Simulation summary

When a (101) slab of SbAsS<sub>3</sub> (Pnma, orthorhombic) is calculated with r2SCAN+D4, the specific surface energy is 0.2 J m⁻².

We ran r2SCAN on the (10-10) surface of MgPdCd (P63/mmc) (remark: perhaps lowered by a distortion) and found that its specific surface energy is 1.0 J m⁻².

We ran r2SCAN on the (110) surface of LaAl4 (I4/mmm) and found that its specific surface energy is 0.9 J m⁻².

When a (130) slab of GaPd<sub>4</sub>Si (Pmc2<sub>1</sub>, orthorhombic) is calculated with r2SCAN, the specific surface energy is 1.6 J m⁻².

When a (001) slab of ZnMg<sub>2</sub>O<sub>3</sub> (Cmcm, orthorhombic) is calculated with r2SCAN, the specific surface energy is 0.8 J m⁻².

When a (100) slab of Ge<sub>2</sub>ON<sub>2</sub> (Cmc2<sub>1</sub>, orthorhombic) is calculated with r2SCAN, the specific surface energy is 2.0 J m⁻².

When a (0001) slab of Co<sub>6</sub>ZrY (R3m, rhombohedral) is calculated with r2SCAN, the specific surface energy is 1.4 J m⁻².

When a (111) slab of Fe<sub>2</sub>ThSiC (Cmcm, orthorhombic) (no spin) is calculated with PBEsol, the specific surface energy is 2.3 J m⁻².

We ran r2SCAN on a (10-17) slab of Ti<sub>3</sub>Y<sub>4</sub>PbO<sub>14</sub> (R-3m, rhombohedral) and found that its specific surface energy is 1.2 J m⁻².

We ran r2SCAN on a (1-11) slab of ScP<sub>3</sub>O<sub>9</sub> (P-1, triclinic) and found that its specific surface energy is 0.9 J m⁻².

When a (010) slab of SnMg<sub>8</sub> (Cmcm, orthorhombic) is calculated with r2SCAN, the specific surface energy is 0.6 J m⁻².

When a (118) slab of Ru<sub>3</sub>MnTi<sub>4</sub> (P4/mmm, tetragonal) is calculated with r2SCAN, the specific surface energy is 2.8 J m⁻².

We ran r2SCAN+rVV10 on the (130) surface of Ta4SiTe4 (Pbam) (remark: perhaps lowered by a distortion) and found that its specific surface energy is 0.2 J m⁻².

When a (20-21) slab of Y<sub>2</sub>CS (P6<sub>3</sub>/mmc, hexagonal) is calculated with r2SCAN (remark: may be polar), the specific surface energy is 1.3 J m⁻².

When a (010) slab of NbZn<sub>15</sub>O<sub>16</sub> (Cm, monoclinic) is calculated with r2SCAN, the specific surface energy is 0.8 J m⁻².

When a (111) slab of Ru<sub>16</sub>AlCa<sub>7</sub>O<sub>48</sub> (Cm, monoclinic) is calculated with r2SCAN (remark: may be polar), the specific surface energy is 0.9 J m⁻².

When a (101) slab of NiMnSi (Pnma, orthorhombic) is calculated with r2SCAN, the specific surface energy is 1.9 J m⁻².

When a (116) slab of Sn<sub>2</sub>ZnMgAs<sub>4</sub> (I-4, tetragonal) is calculated with r2SCAN, the specific surface energy is 0.7 J m⁻².

We ran r2SCAN on a (010) slab of Al<sub>24</sub>Ga<sub>7</sub>ScN<sub>32</sub> (Cm, monoclinic) and found that its specific surface energy is 2.4 J m⁻².

When the (10-10) surface of CsNdS2 (P63/mmc) is calculated with r2SCAN+rVV10, the specific surface energy is 0.6 J m⁻².

When the (122) surface of Mg4Te3S (Pmm2) is calculated with r2SCAN+rVV10, the specific surface energy is 0.5 J m⁻².

We ran r2SCAN on a (01-12) slab of MgBiO<sub>3</sub> (R3, rhombohedral) (remark: may be polar) and found that its specific surface energy is 0.7 J m⁻².

We ran r2SCAN on the (10-14) surface of CaNbN2 (R-3m) and found that its specific surface energy is 0.9 J m⁻².

When the (10-12) surface of Bi4GeSe7 (P-3m1) is calculated with r2SCAN+D4, the specific surface energy is 0.4 J m⁻².

When the (021) surface of CrB-type HfAl (Cmcm) is calculated with r2SCAN, the specific surface energy is 2.0 J m⁻².

When a (010) slab of Na<sub>3</sub>GeTe<sub>3</sub> (C2/c, monoclinic) is calculated with r2SCAN+rVV10, the specific surface energy is 0.2 J m⁻².

We ran r2SCAN on the (100) surface of Ag3Sn2Si3P6 (I-43m) (remark: may be polar) and found that its specific surface energy is 0.9 J m⁻².

When a (111) slab of Ir<sub>2</sub>HfMg (Fm-3m, cubic) is calculated with PBEsol, the specific surface energy is 2.6 J m⁻².

When a (210) slab of RhSm (Pm-3m, cubic) is calculated with r2SCAN, the specific surface energy is 1.4 J m⁻².

When a (100) slab of CoYO<sub>3</sub> (Pnma, orthorhombic) (no spin) is calculated with r2SCAN, the specific surface energy is 1.8 J m⁻².

We ran r2SCAN on a (001) slab of Mn<sub>11</sub>Ge<sub>8</sub> (Pnma, orthorhombic) and found that its specific surface energy is 1.2 J m⁻².

When a (110) slab of orthorhombic GaLiS<sub>2</sub> is calculated with r2SCAN+rVV10 (remark: may be polar), the specific surface energy is 0.7 J m⁻².